First-principles data

We ran DFT-HSE06 on a carbon substitutional on nitrogen in trigonal lithium uranium nitride (Li2UN2) (P-3m1) (site fraction 1/18) and found that its electronic DOS in a window of about ±0.4 eV centered on the Fermi energy is 0.063 states/eV per atom, its spin polarization ratio near the Fermi energy is 99.70 %, its total spin moment per cell is 17 Bohr magnetons and its max. atomic spin moment ms is 1.575 Bohr magnetons.
When the (001) surface plane of monoclinic Ta2MoGe2Si4 (C2) (6.6 Å slab) is calculated with HISS+SOC, the E_vac − EF is 4.2 eV.
We ran DFT-PBEsol on the (100) surface of In3B2PAs4 (Imm2) (3.8 Å film) and found that its CBM depth below vacuum is 4.1 eV.
When a neutral gold monovacancy in tetragonal SrAuZn2Sn intermetallic (I4mm) (relative to the pure elements, supercell of 25 atoms) is calculated with DFT-PBEsol, the energy of formation is 1.4 eV.
When the (100) surface plane of tetragonal Hf2Ni intermetallic (I4/mcm) (9.5 Å slab) is calculated with DFT (LDA), the calculated bandgap energy is 0.0 eV. Experiment gives bulk Hf2Ni (C16, I4/mcm) a band gap of 0 eV (a metal, no gap).
When an aluminum substitutional on lead (next to 2 S and 4 Te) in triclinic Pb6SSeTe4 (P1) (site fraction 1/18) is calculated with DFT-r2SCAN (remark: doubtful), the energy of substitution is 0.2 eV.
When tetragonal ScRhCu2 intermetallic (I4/mmm) is calculated with PET-OMAD-S (machine-learned potential) (remark: without LO-TO splitting), the ω_max(Γ) is 261 cm⁻¹.
When SrZnGa (P63/mmc) is calculated with DFT-HSE06, the electronic DOS in a window of about ±0.4 eV centered on the Fermi energy is 0.490 states/eV per atom.
We ran DFT-r2SCAN on rhombohedral magnesium platinum gallium oxide (Mg2PtGaO6) (R3) and found that its unit-cell parameter a is 5.104 Å and its unit cell dimension c is 13.56 Å.
We ran r²SCAN+D3(BJ) on orthorhombic niobium tungsten vanadium sulfide (Nb2WVS8) (Pmm2) (remark: doubtful) and found that its net magnetic moment μ is 0.2 μ_B/atom.
We ran DFT-r2SCAN on Fe2CoAl (Pmmm) and found that its electronic DOS in a window of about ±0.4 eV centered on the Fermi energy is 0.649 states/eV per atom, its spin polarization ratio near the Fermi energy is -34.13 % and its max. atomic spin moment ms is 2.734 Bohr magnetons.
When the (100) surface of Pd2Au6Al (C2/m) (7.0 Å film) is calculated with vdW-DF3-opt2 (remark: doubtful: it includes the strain energy of another functional's geometry), the surface energy γ is 1.2 J/m^2.